VSbO₅ (space group P2₁2₁2₁)
functional: r2SCAN+U+rVV10
magnetic moment per atom: 0.0 μ_B/atom

RuTh₁₃SrS₁₃ (space group Cmcm)
functional: r2SCAN+rVV10
magnetic moment per atom: 0.0 μ_B/atom

ThSiO (space group Cmcm)
functional: r2SCAN
magnetic moment per atom: 0.0 μ_B/atom

Sc₃₅GeN₃₂ (space group P3m1)
functional: r2SCAN
remark: the magnetic order is undecided
magnetic moment per atom: 0.0 μ_B/atom

chalcopyrite cadmium tin diarsenide
functional: HSE06
magnetic moment per atom: 0.0 μ_B/atom

Ac2O3 (space group P-3m1)
functional: r2SCAN
magnetic moment per atom: 0.0 μ_B/atom

Zn₂PtCa₂As₃ (space group P6₃/mmc)
functional: r2SCAN
magnetic moment per atom: 0.0 μ_B/atom

Mg₃Cs₄As₂S₂ (space group Cccm)
functional: HSE06+D3
magnetic moment per atom: 0.0 μ_B/atom

Cd₈Hg₂₂GdLiS₃₂ (space group P4̄2m)
functional: r2SCAN
remark: the magnetic order is undecided
magnetic moment per atom: 0.1 μ_B/atom

Na₂₂Sb₇S₃₁ (space group P2)
functional: r2SCAN
remark: the magnetic order is undecided
magnetic moment per atom: 0.0 μ_B/atom

Ti2BN (space group Cmcm)
functional: r2SCAN
magnetic moment per atom: 0.0 μ_B/atom

CaF2 (space group Fm-3m)
functional: r2SCAN
magnetic moment per atom: 0.0 μ_B/atom

InBiSr₂O₆ (space group P2₁/c)
functional: r2SCAN+rVV10
magnetic moment per atom: 0.0 μ_B/atom

V₂TiSrO₈ (space group C2/m)
functional: r2SCAN
magnetic moment per atom: 0.0 μ_B/atom

Li2Ni4O5 (space group P-3m1)
functional: r2SCAN+U+rVV10
magnetic moment per atom: 0.0 μ_B/atom

PbBaSeBrF (space group P4/nmm)
functional: optB86b-vdW
magnetic moment per atom: 0.0 μ_B/atom